amorphous InGaZnO4 of low density (5.53 g/cm³), O atom (neighbours In at 2.08 Å (which has 5 O), In at 2.12 Å (5 O), In at 2.33 Å (6 O), In at 2.34 Å (6 O)), defect-free, quenched sample 1 / r²SCAN (remark: not checked against measurements; a learned potential made the glass) / ΔEB(O 1s, initial state) with respect to the pristine-film O average 0.16 eV